r2SCAN+rVV10 gives RuAl(110) + 4.0 O/nm² (adsorbed on the bare surface) (surface unit cell of 1.00 nm²) (remark: from a provisional projection; r2SCAN+rVV10's magnetism here may be an artefact; this coverage is unstable against its neighbours, or a lower structure was missed) an initial-state average ICOHP of the back bonds to Al left unbroken, for surface Ru that gains 1 added O neighbors of -1.94 eV and a post-modification mean ICOHP of surviving back bonds to Al at surface Ru bonded to 1 added O of -1.77 eV.
PBEsol ΔSCF on r2SCAN+rVV10 geometries predicts that a C atom (bonded to 3 H and C; 2.2 Å above the adsorbate-free surface's top heavy atom; one of 2 alike) of intact adsorbed GaEt3 on clean (-111)-oriented monoclinic HfO2 surface (at a coverage of 0.76/nm²) (remark: not checked against measurements) has a C 1s XPS chemical shift vs. C bonded to 3 H and one C in gaseous TEGa of -1.07 eV.
r2SCAN with HSE06 band edges predicts that Na on Si's site in alpha-quartz SiO2 (P3221) (remark: the host's gap may be too narrow; the carriers probably lie mostly on the host's atoms) has a (+1/0) donor level above the valence band of 2.64 eV, a (+1/0) donor level below the conduction band of 5.15 eV, a (0/-1) acceptor level above the valence band of 3.04 eV and a (0/-1) acceptor level below the conduction band of 4.75 eV.
r2SCAN-D4//ωB97X-D3(BJ) predicts that gaseous Si(CF3)Cl (name: chloro(trifluoromethyl)silicon) (remark: not checked against measurements) has a vertical ionization energy of 9.63 eV, an adiabatic ionisation potential (AIP) of 9.19 eV, an EA_vert of 1.69 eV and a vertical detachment energy of the anion of 2.11 eV.
r2SCAN + T-matrix and Boltzmann transport gives a zirconium-on-gallium substitution in beta-Ga2O3 (octahedrally coordinated Ga site, q = +1, defect density 1e20 cm⁻³, without phonon-carrier scattering) (remark: this method missed its lab check on dopants that give free carriers; the longest shear waves are probably too slow) an average phonon-defect scattering rate at 1 THz due to the mass difference only of 0.0079 ns⁻¹.
r2SCAN-D4//PBE0-D3(BJ) gives the gas-phase reaction LaCp2F → LaCp2 + F (remark: not checked against measurements) a bond-breaking enthalpy at 298 K of 644.6 kJ/mol.
r2SCAN meta-GGA gives diffusion of the Si self-interstitial along the (131) twin boundary in C54 TiSi2 (axis convention a < b < c (shortest to longest)) (remark: not checked against measurements) a migration barrier along [10-1] of 0.60 eV, an in-plane migration barrier perpendicular to [10-1] of 0.60 eV, a lowest-direction migration energy relative to bulk of 0.54 eV and a migration barrier in the easiest direction minus the bulk's, plus the segregation energy of 0.37 eV.
HSE06//r2SCAN+rVV10 gives the reaction N(surface) + 3 HCl(g) → 3 Cl(surface) + NH3(g) on initially bare AlN(10-10), after replacing 1.1 N per nm² by 3 Cl each (0.93 nm² cell) (remark: not checked against measurements) a mean ΔE_rxn from zero up to this coverage of -5.01 eV.
r2SCAN+rVV10 gives a single Cu adatom at a close-packed step, with Ge in every second site of its edge, of Cu(100) (remark: the added element's arrangement is assumed) a nearest-neighbor Cu distance at the step foot of 2.39 Å, a Bader partial charge at the base of the step of 0.03 e and a Hirshfeld local magnetic moment magnitude at the bottom of the step of 0.00 μ_B.
PBEsol ΔSCF on r2SCAN+rVV10 geometries predicts that a Cl atom (in Cl4Ta; bonded to Ta, and to Mo of the surface; one of 2 alike) of the adsorbed product of the step TaCl5 → TaCl4* + Cl* on clean (110) surface of molybdenum (at a coverage of 0.89/nm²) (remark: not checked against measurements; the product may have lower forms) has a shift in chlorine 2p3/2 binding energy, referred to the vacuum level by adding the adsorbate-free surface's work function, from the average for nonequivalent Ta-bonded Cl atoms in TaCl5 vapor of -2.09 eV.
RPBE on r2SCAN+rVV10 geometries gives one Sb atom on free-standing pristine monolayer 1T-ZrS2 (remark: not checked against measurements) a penetration barrier through the sheet from the landing site of 2.54 eV.
r2SCAN with semicore states gives an O atom (bonded to 4 In at 2.08 to 2.49 Å) in amorphous In-Zn oxide (In:Zn = 1:1) (defect-free, quenched sample 1) (remark: such values missed their lab check; a learned potential made the glass) a ¹⁷O quadrupolar coupling constant C_Q of 2.66 MHz.
PBEsol ΔSCF on r2SCAN+rVV10 geometries gives a surface Si atom (bonded to 3 Co and Si, and to Mo of the adsorbate; 0.1 Å above the adsorbate-free surface's top heavy atom) beside intact adsorbed Mo(CO)6 on adsorbate-free CoSi2(111) cut to expose an intact Si-Co-Si sandwich layer (at a coverage of 0.91/nm²) (remark: its lab check passed, but had no case like this; at best metastable, as a reacted form is lower) a Si 2p3/2 binding energy (referenced to the Fermi level, calibrated to one measured line) of 99.28 eV and a Si 2p3/2 relative binding energy (substrate line set to zero) of -0.30 eV.
r2SCAN-D4/SMD//B3LYP-D4 predicts that the transformation of H2O2 plus Si(OH)2(SiH3)2 into H2O plus Si(OH)2(SiH3)(OSiH3) under aqueous conditions (undissociated species, c = 1 mol/L, pure H2O as implicit solvent only) (remark: checked against only a few measurements) has a ΔG at 25 °C of -534.9 kJ/mol.
detailed balance with unit sticking on optB88-vdW//rev-vdW-DF2 gives Al(C2H5)F2 adsorbed on Al/Ir-terminated IrAl(110) (remark: the same calculation in rev-vdW-DF2 missed its lab check on binding energies) a log₁₀ of the desorption rate coefficient in s⁻¹ at 200 °C of -5.0, a log₁₀ of the desorption rate coefficient in s⁻¹ at 300 °C of -1.0 and a log₁₀ of the desorption rate coefficient in s⁻¹ at 400 °C of 1.8.
transition-state theory with Eckart tunneling on ωB97M-V//ωB97X-D3(BJ) predicts that the gas-phase ligand exchange MoO2(acac)2 + AlH3 → MoH(O)2(acac) + AlH2(acac) (acac: acetylacetonate) (remark: not checked against measurements; in ωB97M-V at 300 °C it's limited by collisions, so only an upper bound; overstated, as the saddle lies below the reactants; a second search found a slower path, over a saddle) has a log10 of the high-pressure-limit rate constant (cm³ molecule⁻¹ s⁻¹) at 100 °C of -9.4, a log10 of the high-pressure-limit rate constant (cm³ molecule⁻¹ s⁻¹) at 200 °C of -9.3, a log10 of the high-pressure-limit rate constant (cm³ molecule⁻¹ s⁻¹) at 300 °C of -9.4 and a log10 of the high-pressure-limit rate constant (cm³ molecule⁻¹ s⁻¹) at 400 °C of -9.8.
r2SCAN meta-GGA gives a gold-on-silicon substitution in beta-Si3N4 (P6_3/m, hexagonal) (spin-polarized, total moment 0 μB at charge state -1 and 1 μB at charge state -2, not the lowest-energy structure but a metastable one at charge state -1) (remark: this method missed its lab check) a (-1/-2) double acceptor level above the valence band of 1.68 eV and a (-1/-2) double acceptor level below the conduction band of 3.31 eV.
scalar-relativistic ωB97M-V predicts that an isolated pair of neutral B and Br atoms (lowest electronic state found, relative to the separate atoms) (remark: not checked against measurements) has an interaction energy ΔE_int at 0.4 Å of 756.9 eV, an interaction energy ΔE_int at 0.45 Å of 546.4 eV, an interaction energy ΔE_int at 0.5 Å of 402.4 eV, an interaction energy ΔE_int at 0.6 Å of 232.3 eV, an interaction energy ΔE_int at 0.7 Å of 143.8 eV and an interaction energy ΔE_int at 0.8 Å of 91.70 eV.
transition-state theory on optB88-vdW//r2SCAN+rVV10 (no better than guessing on published processes) predicts that the initial uptake of bis(ethylcyclopentadienyl)ruthenium after the inhibitor butanal (100 Pa; a full layer wherever it stays) on Ru(0001) (clean) vs. a-HfO2 (6.7 OH nm⁻²) (precursor gas at 10 Pa) (remark: r2SCAN+rVV10 missed its lab check on sticking probabilities; first steps on ideal surfaces, not a film's selectivity; one patch of a glass that a learned potential made; the limits are for a further step that takes 1 s or no time; this approach missed its lab check on selectivity; uptake on HfO2 is rough; uptake on Ru(0001) is rough) has a lower bound on log10 of the ratio of uptake rates, Ru(0001) to HfO2, at 150 °C of -11.0, a lower bound on log10 of the ratio of uptake rates, Ru(0001) to HfO2, at 250 °C of -10.0, an upper limit of log10(R_Ru(0001)/R_HfO2) for uptake at 150 °C of 2.0 and an upper limit of log10(R_Ru(0001)/R_HfO2) for uptake at 250 °C of 0.7.
rev-vdW-DF2 gives SiH3CH2CHCH2 adsorbed on Si-terminated MnP-type RhSi(011) (axes b < a < c) a change in zero-point energy upon adsorption of 0.01 eV, a net Bader charge of the adsorbate of -1.13 e, a Δφ on adsorption at 1.58 nm² per adsorbate of -0.28 eV and a highest adsorbate normal-mode frequency (harmonic approximation) of 2961 1/cm.
r2SCAN+rVV10 predicts that polar orthorhombic (Pca21) ZrO2 with Sr on 9.38% of the cation sites and compensating vacancies on 4.69% of the O sites (stress-free, one quasi-random Zr29Sr3O61 cell, single domain, axis 1 the long one and 3 along the polarization as counted from fluorite) (remark: not checked against measurements) has an elastic constant C11 of 291 GPa, an elastic constant C22 of 332 GPa, an elastic constant C33 of 340 GPa, an elastic constant C23 of 122 GPa, an elastic constant C13 of 113 GPa and an elastic constant C12 of 127 GPa.
PBE0-D3(BJ) on r2SCAN+rVV10 geometries predicts that the reaction Si-H + H2 → Si-H + H2 of one molecule with one Si-H bond in a-SiCN:H (39 at.% H, Si36N22C28H54) (single site chosen for low product energy, bond length: 1.46 Å, attacked Si coordination: 1 H + 3 N, leaving H coordination: 1 Si) (remark: the glass is a bond-switching model) has a calculated zone-center band gap of the bare supercell before adding the molecule of 5.67 eV, a calculated HOMO–LUMO gap of the reactant-complex cell at Γ of 5.67 eV, a calculated HOMO–LUMO gap of the transition-state cell at Γ of 4.82 eV and a calculated product-state energy gap of the cell at the Gamma point of 5.65 eV.
RPBE predicts that the Ru(0001)/β-Si3N4(0001) CSL heterointerface containing S (solute coverage 1 atom per 1.58 nm², 25:3 coincidence cell, 30° rotation, Si3N4 strained 2.6% and 2.6%) (remark: not checked against measurements; an idealized interface, with no sites tried inside the Si3N4) has an E_seg at the most favorable segregation site, relative to a substitutional site in bulk Ru (negative if bound) of -2.42 eV.
r2SCAN+rVV10 gives one Mo atom on free-standing pristine monolayer 1H-MoS2, at 6% biaxial tension (remark: this method missed its lab check; may not be converged) a saddle-point energy for permeation relative to the free atom of -1.93 eV and a transition-state energy for passing through the sheet, relative to bulk Mo of 4.07 eV.
r2SCAN+rVV10 gives Y on the Hf sublattice paired with a missing O atom at the 180° ferroelectric domain wall on (100) in polar orthorhombic (Pca2₁) HfO2 (tetragonal mode preserved across the wall, polar layers in registry, q = +1, defect pair at (0.5, 0, 0.5) and (0.25, -0.25, 0.25) in the nonpolar parent cell, 3-fold coordinated O site, one pair per 51 Å² of wall) (remark: not checked against measurements; uncorrected for its images' field, which can attract the wall) a magnitude of the defect energy difference between the two domains of 0.271 eV.
scalar-relativistic MP2 gives an isolated pair of neutral Ca and Kr atoms (lowest electronic state found, relative to the separate atoms) (remark: not checked against measurements) an interaction energy ΔE_int at 0.4 Å of 2556.6 eV, an interaction energy ΔE_int at 0.45 Å of 1804.4 eV, an interaction energy ΔE_int at 0.5 Å of 1307.6 eV, an interaction energy ΔE_int at 0.6 Å of 749.4 eV, an interaction energy ΔE_int at 0.7 Å of 470.3 eV and an interaction energy ΔE_int at 0.8 Å of 309.9 eV.
RPBE//rev-vdW-DF2 predicts that the reaction Mo(NH2)Cl3* + H* → Mo(NH2)Cl2* + HCl* on Mo/N-terminated β-Mo2N(001) (remark: this method puts whole depositions too far uphill) has a ΔE of reaction with adsorbates at infinite separation of 1.96 eV.
LAK on r2SCAN geometries gives an O atom (bonded to 1 Ga and 3 Zn; 2.71 Å from the defect) at interstitial H (charge -1; as a hydroxyl; nearest metals Zn at 2.5 Å, In at 2.5 Å, Zn at 2.6 Å, Zn at 2.6 Å and In at 2.7 Å) in amorphous In-Ga-Zn-O (In:Ga:Zn = 1:1:4) (remark: such values missed their lab check; a learned potential made the glass; it may ionize in a larger cell; metals trap two of the electrons, and in HSE06 such forms are almost never as stable as charge +1; includes a lasting rearrangement of the glass) a ¹⁷O quadrupolar coupling constant C_Q of 2.12 MHz.
B2GP-PLYP-D3(BJ)//ωB97X-D3(BJ) predicts that gaseous SiMe2F(NHSiMe3) (name: fluorodimethyl(trimethylsilylamino)silane) (remark: not checked against measurements) has a vertical ionization energy of 9.40 eV and an adiabatic ionisation potential (AIP) of 8.59 eV.
RPBE gives a titanium-on-silicon substitution in vanadium silicide VSi2 (P6_222, hexagonal) (remark: not checked against measurements) a defect formation energy relative to the lowest-energy Ti site at the V-rich limit where a native defect becomes spontaneous of 0.00 eV, a defect formation energy relative to the lowest-energy Ti site at the Si-rich limit where a native defect becomes spontaneous of 4.74 eV and a ΔEf relative to the most stable Ti site (midpoint chemical potentials) of 2.31 eV.
ωB97M-V//ωB97X-D3(BJ) gives gaseous Al(CH2tBu)Cl2 (name: dichloro(neopentyl)aluminium) a vertical ionization energy of 10.14 eV and an adiabatic ionisation potential (AIP) of 9.19 eV.
optB88-vdW//rev-vdW-DF2 gives the splitting of surface-bound BOC(CH3)(CHC(CH3)(O)) into surface-bound acac and one B adatom on the (211) face of Ir (acac: acetylacetonate) (remark: the same calculation in rev-vdW-DF2 missed its lab check) a transition-state energy relative to the adsorbed reactant of 1.13 eV.